Simulation summary

intermetallic CoPd [No. 187], (11$\bar{2}$0)-oriented surface, 6.6 Å film by DFT (PBEsol) => DOS near E$_{F}$ (about ±0.2 eV) 1.364 states/eV per atom, near-E$_{F}$ spin polarization -72.87 %, maximum spin magnetic moment on a single atom 1.977 Bohr magnetons
hcp Ag, (10$\bar{1}$0)-oriented surface, 12.4 Å film by revPBE (remark: doubtful) => DOS near E$_{F}$ (about ±0.2 eV) 0.290 states/eV per atom
intermetallic Cu$_{2}$CdSn [No. 187] by DFT (PBE) => DOS near E$_{F}$ (about ±0.2 eV) 0.469 states/eV per atom, average band velocity magnitude at E$_{F}$ 9.458 10⁵ m/s
intermetallic PdPt, thin (101)-oriented layer, about 11 Å thick ({111} on the underlying cubic axes), with Au for the outermost Pd by RPBE (remark: doubtful) => DOS near E$_{F}$ (about ±0.2 eV) 1.577 states/eV per atom